{"compound": "cubic dizirconium carbide", "method": "r²SCAN+SOC", "mean density of states in a window of roughly ±0.4 eV centred on E_F [states/eV per atom]": 0.390}
{"compound": "Co6Ti7", "space_group": "R-3m", "method": "MEAM (force field)", "c44 [GPa]": 61.61, "polycrystalline Poisson's ratio ν (Hill average)": 0.283, "longitudinal acoustic velocity (polycrystalline average) [km s⁻¹]": 6.422, "isotropic aggregate V_S [km s⁻¹]": 3.531, "Debye temperature from elastic constants [K]": 494.2}
{"compound": "Cs3H5Mn", "space_group": "I4/mcm", "system": "potassium substitutional on cesium (8-fold site), 1 out of 12", "method": "r²SCAN", "calculated largest energy gap near the Fermi level [eV]": 2.311, "calculated gap between the highest occupied and lowest unoccupied levels [eV]": 2.311}
{"compound": "IrMgNbNi", "space_group": "F-43m", "system": "cobalt substitutional on iridium, 1 out of 8", "method": "GGA-PBEsol", "substitution energy [eV]": 1.01}